Q: What does SevenNet-0 (machine-learned potential) give for PbCaNbSnO$_6$ (F$\bar{4}$3m, no. 216)?
A: The softest optical mode frequency at q = 0 (negative if unstable) is -174.3 cm-1.

Task: estimate the GGA-PBEsol result for InGaTe2 (I222) (+1% biaxial strain in the (010) plane).
Answer: a-axis lattice constant 6.913 Å, cell length b 8.068 Å, unit-cell parameter c 8.280 Å, density ρ 6.325 g/cm3, mean nearest-neighbour (NN) spacing 2.869 Å and d$_{min}$(Te–first shell) 2.669 Å

Q: What does MACE-MPA-0 (machine-learned potential) give for Sr3HfTiO7 (I4mm)?
A: The softest optical mode frequency at q = 0 (negative if unstable) is -169.0 cm-1.

Task: estimate the PET-OMat-S (machine-learned potential) result for orthorhombic Bi$_2$SiO$_5$ (Cmc2$_1$, no. 36) (shear strain of +1.2% between the [001] and [100] directions).
Answer: strain energy E$_s$ 0.248 meV/atom and shear stress component 0.487 GPa